Calculated properties

- BPSG with an atomic ratio B:P:Si = 3:2:14 (modeled as Si28B6P4O75), reaction B-O + HBr → B-Br + H-O of one molecule with one B-O bond, single site chosen for a low-energy product: bond length 1.35 Å, B under attack bound to 3 O, departing O bound to 1 B and 1 Si with a bond angle of 134°: transition-state theory on r²SCAN+rVV10 (remark: not checked against measurements; the glass is a bond-switching model; may be several orders of magnitude too high; the attacked bond doesn't fully break; no tunnelling or back reaction) log10 of the reaction rate constant k in s⁻¹ at 25 °C, starting from the molecular precursor state beside the bond 1.2, log10 per-bond rate (s⁻¹, equilibrated with 1 bar of gas, 25 °C) -9.5
- ordered Hf0.5Zr0.5O2 [P21], Ag substituting for Zr (Ag_Zr), ordered phase of the alloy: r²SCAN with HSE06 band edges most positive stable charge 1 e, lowest thermodynamically stable charge state -3 e
- N2H4* dissociation to NH2NH* + H* on PF3/Mo(110) with 3.6 PF3 species/nm², lateral cell area: 1.12 nm²: harmonic transition-state theory on optB88-vdW//rev-vdW-DF2 (remark: the same calculation in rev-vdW-DF2 missed its lab check on clean surfaces' barriers; the barrier may be too high, as the path starts above the reactants' lowest state; any barrier to entering the layer is left out) log10 of the probability of reaction per impinging gas molecule at 300 °C, provided the layer does not block it 0.0
- gaseous NbFCl2, name: dichlorofluoroniobium: G0W0@ωB97X-D3(BJ)//ωB97X-D3(BJ) (remark: not checked against measurements) EB of occupied level 7 (numbered from the HOMO, degenerate levels grouped) 13.5 eV, EB of occupied level 8 (numbered from the HOMO, degenerate levels grouped) 16.1 eV, EB of occupied level 9 (numbered from the HOMO, degenerate levels grouped) 16.7 eV, EB of occupied level 10 (numbered from the HOMO, degenerate levels grouped) 24.7 eV, EB of occupied level 11 (numbered from the HOMO, degenerate levels grouped) 36.2 eV
- indium(III) phosphide (InP), Nb substituting for In (Nb_In), μ_tot(q = +2) = 0 μB, μ_tot(q = +1) = 1 μB: DFT (r2SCAN) (remark: such barriers missed their lab check, and real ones can be far lower) Marcus electron-capture barrier, q = +2 1.02 eV, classical hole-capture energy barrier from the crossing of the configuration-coordinate curves, initial charge +1 0.00 eV, hole capture barrier from Marcus theory (initial charge state +1) 0.00 eV
- interstitial H in amorphous In-Ga-Zn oxide (In:Ga:Zn = 2:1:3), mean over sites: HSE06 + transition-state theory with r²SCAN prefactors (remark: a learned potential made the glass; not checked against measurements; leaves out hops that are too fast for the theory, which lowers the mean) log10(k/s⁻¹) for the lowest-barrier proton transfer between O atoms at 250 °C, q = +1 8.2, log10(k/s⁻¹) for the lowest-barrier proton transfer between O atoms at 400 °C, q = +1 9.3
- bare Ni(111), ordered monolayer of the thiol C6HF5S (R-SH → RS* + ½ H2, R = pentafluorophenyl), 3.21 molecules per nm², 2 per cell: optB88-vdW on rev-vdW-DF2 geometries (remark: not checked against measurements) grafting energy per molecule from the vapour onto the ungrafted surface (favourable when negative) -2.07 eV
- bare RuAl(110), ordered monolayer of the thiol C12H23F3S (R-SH → RS* + ½ H2, R = 12,12,12-trifluorododecyl), 3.99 molecules per nm², 1 per cell: optB88-vdW on rev-vdW-DF2 geometries (remark: not checked against measurements; r2SCAN+rVV10's magnetism here may be an artefact) grafting energy per molecule from the vapour onto the ungrafted surface (favourable when negative) -3.53 eV
- interstitial hydrogen near the interface between SiO2 and Si(111), 0.1 Å from interface 1 in a-SiO2, bonded to 2 Si for q = +1 and to 1 Si for q = -1: hybrid DFT (HSE06) (remark: one site in one model; a metastable level; this method missed its lab check) (+1/0) charge transition level above the Si VBM 0.71 eV, (+1/0) charge transition level below the CBM of Si 0.42 eV, trap energy ET − EV for the +1/0 transition, with respect to the a-SiO2 valence band 4.21 eV, energy from the +1/0 transition level up to the amorphous SiO2 CBM 3.26 eV
- gallium(III) arsenide (GaAs), B-vacancy pair (B_Ga–Vac_As), charge +1, Cs symmetry, local vibrational mode: the highest of 3: DFT (r2SCAN) mode frequency (harmonic) 613 cm⁻¹, harmonic frequency calculated in the 64-atom host supercell with one k-point 621 cm⁻¹, ω_harm (defect B: ¹¹B → ¹⁰B) 641 cm⁻¹
- PtAl2 [Fm-3m], fluorite-type structure, in shear on (111) along [1-10], other stresses relaxed: DFT-PBEsol shear force per unit deformed area at 1.4% shear strain 0.53 GPa, shear force per unit deformed area at 3.5% shear strain 1.30 GPa, shear force per unit deformed area at 7% shear strain 2.36 GPa, shear force per unit deformed area at 8.8% shear strain 2.67 GPa
- hexagonal lanthana [P-3m1], Sb substituting for La (Sb_La), total magnetic moment 0 μB for q = +2 and 1 μB for q = +1, metastable configuration at q = +2: DD-r²SCAN (remark: one charge is never the lowest (negative U); such values missed their lab check) luminescence band width at 0 K for capture of an electron by the defect with charge +2 0.57 eV